First-principles data

1. TiCoSi [P-62m, hexagonal], cadmium-on-titanium substitution, 1 in 9: PBEsol (remark: doubtful: the average over energy may be far from the value at the Fermi level itself, and can even change the other way) electronic density of states near the Fermi level (within about 0.4 eV) 0.722 states/eV per atom